DFT results

LAK on r2SCAN geometries predicts that a Zn atom (bonded to 3 O; 2.30 Å from the defect) at interstitial H (charge +1; as a hydroxyl; nearest metals Zn at 2.3 Å, Zn at 2.4 Å, Ga at 2.5 Å, Ga at 2.8 Å and In at 3.2 Å) in a-InGaZnO<sub>4</sub> (cooling rate 270 K/ps) (remark: such values missed their lab check; a learned potential made the glass) has a quadrupole coupling C_Q of ⁶⁷Zn of 55.2 MHz.
HSE06 on r2SCAN geometries predicts that a Zn atom (bonded to 3 O and 1 H; to 4 O without the defect; 1.70 Å from the defect) at interstitial H (charge -1; as H on metal; nearest metals Zn at 1.7 Å, Zn at 1.7 Å, Ga at 2.6 Å, Zn at 2.7 Å and Ga at 3.0 Å) in a-InGaZnO (In:Ga:Zn = 1:3:6) (remark: such values missed their lab check; a learned potential made the glass; usually not the lowest form at this charge; the sign means little, as η is near 1) has a quadrupole coupling C_Q of ⁶⁷Zn of -19.2 MHz.